Calculated properties

Q: What does DFT (r2SCAN) give for Sc₂CuS [Cmcm]?
A: The unit cell dimension a is 3.626 Å, the cell parameter along the b axis is 20.90 Å, the lattice parameter c is 3.744 Å, the ρ is 4.342 g cm⁻³, the mean nearest-neighbor separation is 2.556 Å and the minimum interatomic distance is 2.506 Å.

Task: estimate the HISS result for SrReF₆ [Fm3̄m].
Answer: magnetic moment 0.38 Bohr magnetons per atom

Q: What does DFT-PBEsol give for the platinum dioxide (001) surface [Pa3̄] (film 9.8 angstroms in thickness)?
A: The WF is 6.30 eV.

Task: estimate the EAM (force field) result for Ag5Pd3Al [Imm2].
Answer: mean atomic volume 16.0 Å^3/atom

Q: What does MACE-MPA-0 (machine-learned potential) give for a neutral vacancy on the P sublattice (V_{P}) (site 3 of 7) in In₄Ga₂AlP₇ [R3m] (42-atom supercell, referenced to the pure elements)?
A: The defect formation energy is 1.89 eV.

Task: estimate the hybrid DFT (HSE06) result for a neutral vacancy on the N sublattice (V_{N}) (site 2 of 2) in molybdenum nitride trichloride [P1̄] (calculated in a cell of 40 atoms).
Answer: calculated largest eigenvalue gap in the neighborhood of the Fermi level 0.993 eV, calculated HOMO-LUMO gap 0.494 eV and total spin moment m_s of the cell 3 μ_B

Task: estimate the r2SCAN+D3(BJ)-ATM result for the (010) surface of Ca2LaTaO6 [C2/m] (8.8 Å film) (remark: doubtful: the cells may differ in a second way, such as a distortion that only some of them made, so their differences needn't come from the stated change).
Answer: VBM depth below vacuum 6.23 eV

Q: What does hybrid DFT (HSE06) give for the Ni₂Ga₂Al (112̄0) surface [P3̄m1] (film 4.0 angstroms in thickness) (remark: doubtful: it includes the strain energy of another functional's geometry)?
A: The surface energy per unit area is 1.59 J/m².

Task: estimate the HISS result for the perovskite gadolinium nickelate (100) surface [Pnma] (film 5.5 angstroms in thickness) (remark: doubtful: this k-mesh is coarse for a metal).
Answer: VBM depth below vacuum 7.48 eV

Task: estimate the MACE-MPA-0 (machine-learned potential) result for the (100) surface of AlZrTaO6 [P42nm] (7.0 Å film).
Answer: surface energy per unit area 1.01 J/m²

Task: estimate the r2SCAN+D3(BJ)-ATM result for Br replacing O (Br_{O}) in La₂C₂N₄O [C2/c] (1-in-6 replacement) (remark: doubtful: it includes the strain energy of another functional's geometry).
Answer: ΔE_sub 5.58 eV

Q: What does DFT (r2SCAN) give for the CaYPt₄In₂ (112̄0) surface [P6̄m2] (film 6.8 angstroms in thickness) (remark: doubtful)?
A: The density of states N(E) averaged over approximately E_F ± 0.2 eV is 0.376 states/eV per atom.

Task: estimate the DFT (r2SCAN) result for Li2AgVS3Se [Cm] (remark: doubtful).
Answer: directional harmonic mean hole mass ⟨1/m_h*⟩⁻¹ 1.385 mₑ

Task: estimate the DFT (r2SCAN) result for Sc₃Ru₂Ir [P3̄m1].
Answer: unit cell dimension a 4.523 Å, lattice parameter c 11.06 Å, ρ 8.968 g cm⁻³, mean nearest-neighbor separation 2.753 Å and minimum interatomic distance 2.742 Å

Q: What does DFT-PBEsol give for Pb replacing Be (Pb_{Be}) in zinc-blende beryllium telluride (1-in-27 replacement)?
A: The calculated largest eigenvalue gap in the neighborhood of the Fermi level is 0.769 eV and the calculated HOMO-LUMO gap is 0.769 eV.
As measured, undoped BeTe (F-43m) has a band gap of 2.8 eV.

Task: estimate the DFT-PBEsol result for the Sc₂Zn₂O₅ (101̄0) surface [P3̄m1] (film 11.0 angstroms in thickness).
Answer: conduction band minimum below the vacuum level 3.74 eV